DFT results

- the gas-phase reaction Mo(cyclo[CH2CHCHCHCHCHCH])(CO)2 + SiF(OH)(OSiH3)2 → MoH(cyclo[CH2CHCHCHCHCHCH])(OSiF(OSiH3)2)(CO)2, second reactant: a molecular model of a silanol beside a fluoride; surface modeled: silica: transition-state theory with Eckart tunneling on PW6B95-D3(BJ)//ωB97X-D3(BJ) (remark: not checked against measurements; overstated, as the saddle lies below the reactants) log10 of the high-pressure-limit rate constant (cm³ molecule⁻¹ s⁻¹) at 100 °C -16.2, log10 of the high-pressure-limit rate constant (cm³ molecule⁻¹ s⁻¹) at 200 °C -16.5, log10 of the high-pressure-limit rate constant (cm³ molecule⁻¹ s⁻¹) at 300 °C -16.7, log10 of the high-pressure-limit rate constant (cm³ molecule⁻¹ s⁻¹) at 400 °C -16.7
- low-density amorphous InGaZnO$_4$ (5.53 g/cm³), O atom (bonded to 1 In and 2 Ga at 1.86 to 2.19 Å), pristine structure from quench run 3: r²SCAN with semicore states (remark: such values missed their lab check; a learned potential made the glass) ¹⁷O quadrupolar coupling constant C_Q 5.28 MHz
- a-In–Ga–Zn–O with cation ratio In:Ga:Zn = 3:1:2, In atom (bonded to 5 O at 2.11 to 2.21 Å), pristine structure from quench run 5: LAK on r²SCAN geometries (remark: such values missed their lab check, which had only other elements; a learned potential made the glass) C_Q (e²qQ/h) of ¹¹⁵In 148 MHz
- Si(100)-(2×1) with F-saturated dimers (1 F on each dimer Si), one impact of a neutral 15 eV Ar atom, incident along the normal, aimed at a point 0.1 Å from the highest Si atom, on a line that passes 0.59 Å from F 1.5 Å above the top and 0.10 Å from Si at the top, slab at 0 K: r²SCAN molecular dynamics (remark: one trajectory, not a mean) residual kinetic energy of the retained atoms when the run ends at 352 fs 3.73 eV, final potential energy gain after 352 fs 7.06 eV, energy transferred to the surrounding solid, modelled by damping, over the full 352 fs trajectory 3.72 eV
- amorphous Ga2O3, H atom (neighbours Ga at 1.69 Å (which has 4 O), Ga at 1.72 Å (3 O); nearest O at 2.54 and 2.59 Å) at an O vacancy holding one H (charge 0; as H on metal; the missing O was bonded to 3 Ga; nearest metals Ga at 1.6 Å, Ga at 2.0 Å, Ga at 2.1 Å, Ga at 3.3 Å and Ga at 3.4 Å): LAK on r²SCAN geometries (remark: a learned potential made the glass; this form is never the stable one in HSE06) integrated s spin density within the atom's PAW sphere 0.024 electrons
- α-TeO$_2$, Cr$_\text{Te}$ center, atoms exchanged with reservoirs of the pure elements: HSE06 (remark: a hybrid suits this metal reservoir poorly; not checked against measurements) defect formation enthalpy with the Fermi energy at midgap -2.28 eV, favored charge state for the Fermi level at the gap center -1 e, charge-state +2 formation energy (E$_F$ at the VB maximum) -3.06 eV, charge-state +1 formation energy (E$_F$ at the VB maximum) -2.44 eV, charge-state 0 formation energy (E$_F$ at the VB maximum) -1.48 eV, charge-state -1 formation energy (E$_F$ at the VB maximum) -0.18 eV
- Si2N2O (Cmc21), vacancy of Si, charge +1, spin 1/2, about C1 symmetry, nucleus: N with 3 Si at 1.72 Å, 2.77 Å from the atom with the most spin: PBEsol on HSE06 geometries (remark: the state is in doubt) isotropic hyperfine parameter A$_{iso}$ of ¹⁴N -0.02 MHz, dipolar hyperfine coupling T of ¹⁴N (A∥ = A$_{iso}$ + 2T) 1.51 MHz, C$_Q$(¹⁴N) -1.74 MHz, Voronoi atomic spin population ρ 0.027 electrons
- amorphous SiO$_2$ surface carrying 4.1 × 10¹⁴ OH/cm², band of the Si-O stretch of OH bonded to Si (mixed with the motion of the slab's own bonds; the higher in wavenumber of 2 such; one mode per cell) at the reacting site before the step O-H* + SiPh(OMe)3 → O-SiPh(OMe)2* + MeOH, in-plane cell area of 1.5 nm²: r²SCAN+rVV10 (remark: not checked against measurements; one small patch, and a learned potential made the glass) IR intensity per cell with the field normal to the surface 59 km/mol
- gas-phase ion-pair formation e⁻ + SiMe(NHMe) → SiMe⁻ + NHMe⁺ (rearranged) + e⁻: B2GP-PLYP-D3(BJ)//ωB97X-D3(BJ) (remark: not checked against measurements) 0 K thermochemical threshold energy 9.49 eV
- surface reaction SiH$_3$Cl(ad) → SiH$_2$Cl(ad) + H(ad) on the Si termination of tetragonal MoSi$_2$(112) in the presence of preadsorbed Si (16.9 atoms per nm²), in-plane cell area 1.24 nm²: rev-vdW-DF2 (remark: this method missed its lab check on clean surfaces' barriers; the layer has a lower arrangement that the search missed; the surface itself rearranges; counts from the reactant's rearranged layer) TS energy vs. gas-phase reactant -0.02 eV, TS energy shift, covered minus clean surface, gas-referenced -0.01 eV
- bare α-Al2O3(0001), reacted SnCl4 (split into Cl3Sn (on Al and O) and Cl (on Al)), coverage 0.73 per nm²: r²SCAN on r²SCAN+rVV10 geometries (remark: other products may be lower) vacuum level with the adsorbate relative to that of the adsorbate-free surface 0.35 eV
- Br–Sn pair (neutral atoms, isolated), lowest electronic state found, relative to the separated-atom limit: scalar-relativistic LDA (remark: not checked against measurements) E$_{int}$ at R = 0.7 Å 863.6 eV, E$_{int}$ at R = 0.8 Å 526.0 eV, E$_{int}$ at R = 0.9 Å 321.1 eV, E$_{int}$ at R = 1 Å 200.5 eV, E$_{int}$ at R = 1.1 Å 128.6 eV, E$_{int}$ at R = 1.2 Å 84.09 eV
- reaction Ir(cod)(Cp)* → Ir(cyclo[CCHCHCHCH])(cod)* + H* on Ir(211), cod: 1,5-cyclooctadiene: RPBE//rev-vdW-DF2 (remark: this method puts whole depositions too far uphill) reaction energy relative to isolated adsorbed species, without coadsorbate interactions -2.61 eV
- the reaction Ru(Me-amd)* + O* → Ru* + CH3NC(CH3)(O)NCH3* on Ru(0001), Me-amd: N,N'-dimethylacetamidinate: rev-vdW-DF2 (remark: this method puts whole depositions too far uphill) reaction energy relative to isolated adsorbed species, without coadsorbate interactions 1.02 eV
- zinc at the Σ19 (116)[1-10] symmetric tilt boundary of body-centered cubic Mo, one segregated atom for every 0.61 nm² of boundary: r2SCAN (remark: this method missed its lab check) E$_{seg}$,min (from a bulk Mo substitutional site, negative if bound) -1.02 eV
- tetragonal ZrO$_2$, Pt$_\text{Zr}$ center: DD-RSH-CAM (remark: spin-orbit coupling matters here, and is left out; less sure for a partly filled d or f shell) (3+/0) defect level above the top of the valence band 2.19 eV, (3+/0) defect level below the bottom of the conduction band 4.48 eV, (0/2-) defect level above the top of the valence band 3.47 eV, (0/2-) defect level below the bottom of the conduction band 3.20 eV, (2-/4-) defect level above the top of the valence band 4.83 eV, (2-/4-) defect level below the bottom of the conduction band 1.84 eV